{"formula": "cassiterite (SnO2)", "case": "(Zn_Sn + Zn_Sn) complex, charge -3, spin 1/2, about Cs symmetry, nucleus: Sn with 6 O at 2.00 to 2.08 Å, 4.66 Å from the atom with the most spin", "xc": "r2SCAN on HSE06 geometries", "remark": "the isotropic part lacks core polarization", "isotropic ¹¹⁹Sn hyperfine coupling constant A_iso [MHz]": 37.1, "anisotropic ¹¹⁹Sn hyperfine coupling constant b (A∥ = a + 2b) [MHz]": 0.48}